DFT results

formula & symmetry & case & method & remark & result & observed \\
\hline
SnHg$_{3}$Se$_{4}$ & I$\bar{4}$2m & (100) surface, film 6.3 angstroms in thickness & r²SCAN & - & E$_{vac}$ − E$_{VBM}$ 5.8 eV & - \\
MgSc$_{2}$Mn & P4/mmm & - & GGA-PBEsol & - & compression modulus 66 GPa & - \\
D019 Mn$_{3}$Ge & - & - & HSE & - & calculated VBM–CBM gap 0.0 eV & Mn3Ge (phase not stated): band gap 0 eV (a metal, no gap) \\
MgCd3SSe3 & Cm & - & HSE & - & calculated VBM–CBM gap 2.0 eV & - \\
Mo$_{2}$V$_{2}$S$_{5}$Te$_{3}$ & Cm & Se substitutional on Te (Se$_\text{Te}$) (site 3 of 3), 1 out of 6 & r²SCAN+D3(BJ) & - & lattice constant a 26.37 Å; lattice parameter b 3.226 Å; c-axis length 5.720 Å; mean distance between the dopant and its 3 nearest neighbours 2.494 Å; volume change per atom -1.292 % & - \\
bcc vanadium & - & (0001) surface, film 10.6 angstroms in thickness & GGA-PBEsol & - & average DOS within approximately ±0.2 eV of the Fermi level 1.539 states/eV per atom & - \\
Ti$_{12}$Sn$_{3}$Pb & Imm2 & - & r²SCAN & - & crystal density 6.579 g/cm³; mean distance to the closest neighbouring atom 2.819 Å; lattice constant a 5.750 Å; lattice parameter b 9.501 Å; c-axis length 10.51 Å; mean Sn–neighbor distance (12 nearest neighbors) 2.944 Å & - \\
LaNi$_{3}$Zn$_{2}$ & Cmcm & (110) surface, film 12.2 angstroms in thickness & MACE-MPA-0 (machine-learned potential) & - & surface energy γ 1.1 J/m2 & - \\
La$_{3}$Pt$_{4}$Ge$_{2}$ & C2/m & neutral vacant La site (Va$_\text{La}$) (site 2 of 2), 27-site supercell, all Δμ = 0 relative to the elemental phases & GGA-PBEsol & - & energy of formation 4.6 eV & - \\
Hf$_{2}$B$_{3}$ & Cmcm & - & HSEsol & - & calculated VBM–CBM gap 0.0 eV & - \\
In$_{8}$P$_{3}$Sb$_{5}$ & Cm & Zn substitutional on In (Zn$_\text{In}$) (site 5 of 8), 1 out of 24 & HSE & - & calculated E$_{gap}$ (HOMO-LUMO) 0.000 eV & - \\
Mg$_{2}$Ge$_{2}$S$_{3}$Te$_{3}$ & Cm & - & GGA-PBEsol & - & formation energy per atom -0.4 eV atom⁻¹ & - \\
Ba2AgCu & R3m & (11-20) surface, 9.2 Å film & r²SCAN+SOC & - & average DOS within approximately ±0.2 eV of the Fermi level 0.710 states/eV per atom & - \\
Hf$_{2}$TaNbC$_{4}$ & I4/mmm & - & r²SCAN & - & lattice constant a 4.552 Å; c-axis length 9.087 Å & - \\
Sb$_{3}$Se$_{4}$ & C2/m & freestanding sheet, 1-layer slab & BEEF-vdW & - & formation energy per atom -0.2 eV atom⁻¹ & - \\
Sc$_{6}$HfZrO$_{2}$ & Cm & - & optPBE-vdW & - & average DOS within approximately ±0.4 eV of the Fermi level 1.081 states/eV per atom & - \\
lithium antimonate & R$\bar{3}$c & (11$\bar{2}$0) surface, film 10.4 angstroms in thickness & LDA & - & CBM depth below vacuum 6.4 eV & - \\
SnGe$_{3}$Si & R3m & P substitutional on Sn (P$_\text{Sn}$) (site 1 of 2), 1 out of 6 & r²SCAN & - & lattice constant a 4.068 Å; c-axis length 50.35 Å; mean distance between the dopant and its 4 nearest neighbours 2.401 Å; volume change per atom -1.847 % & - \\
SnGe4Te5 & Cm & (010) surface, 8.4 Å film & rev-vdW-DF2 & - & CBM depth below vacuum 4.0 eV & - \\
SbSiTe2Y4 & P2/m & - & MGGAC & - & average DOS within approximately ±0.4 eV of the Fermi level 0.274 states/eV per atom & - \\
La$_{5}$ZnPb$_{3}$ & P6$_{3}$/mcm & - & GGA-PBEsol & - & cell volume per atom 31 A^3/atom & - \\
alpha-tungsten trioxide & P4/nmm & Fe substitutional on W (Fe$_\text{W}$), dopant: Fe, 25% & DD-RSH-CAM & doubtful & calculated widest band gap in the vicinity of the Fermi level 0.735 eV; calculated E$_{gap}$ (HOMO-LUMO) 0.735 eV & undoped WO3 (phase not stated): band gap 2.8 eV (indirect, approximate) \\
NpCuPO & P4/nmm & neutral Cu antisite on the P site (Cu$_\text{P}$), 32-site supercell, all Δμ = 0 relative to the elemental phases & GGA-PBEsol & - & energy of formation 2.5 eV & - \\
BeHgS2 & I-42d & (110) surface, 5.8 Å film & GGA-PBEsol & - & CBM depth below vacuum 4.0 eV & - \\
Y$_{2}$Sc$_{6}$AlGaN$_{10}$ & C2 & - & r²SCAN & doubtful: the cell and its end members may not have kept one structure & ΔE$_{mix}$ vs. Imm2 YSc$_{3}$GaN$_{5}$ and Imm2 YSc$_{3}$AlN$_{5}$ -2.540 meV atom⁻¹ & - \\
CsNa$_{2}$Bi & P$\bar{3}$m1 & (0001) surface, film 11.4 angstroms in thickness & r²SCAN+SOC & - & E$_{vac}$ − E$_{VBM}$ 1.4 eV & - \\
Sc4AuZnGa2 & R-3m & neutral Sc-on-Au antisite, 32-atom cell, from the pure elements & r²SCAN+D3(BJ)+SOC & - & energy of formation 2.2 eV & - \\
Ti$_{2}$Sn$_{3}$S$_{10}$ & P$\bar{3}$m1 & neutral Ti antisite on the Sn site (Ti$_\text{Sn}$) (site 2 of 2), supercell of 45 atoms & DD-RSH-CAM+SOC & - & calculated widest band gap in the vicinity of the Fermi level 0.945 eV; calculated E$_{gap}$ (HOMO-LUMO) 0.945 eV & - \\
LaNiP & P63/mmc & Zn substituting for Ni, 1 in 12 & r²SCAN+rVV10 & - & substitution energy E$_{sub}$ 0.6 eV & - \\
Ta3Au & P4/mmm & (110) surface, 7.1 Å film & HSE & doubtful: it includes the strain energy of another functional's geometry & surface energy γ 2.3 J/m2 & - \\
lanthanum arsenate & I4$_{1}$/a & Ge substitutional on As (Ge$_\text{As}$), 1 out of 4 & optB88-vdW & - & total magnetic moment per cell 1 μB; largest local magnetic moment (spin contribution) 0.144 μB & - \\
scheelite-type lithium scandium tetrafluoride & - & (001) surface, film 5.0 angstroms in thickness & HSE12s & - & E$_{vac}$ − E$_{VBM}$ 11.3 eV & - \\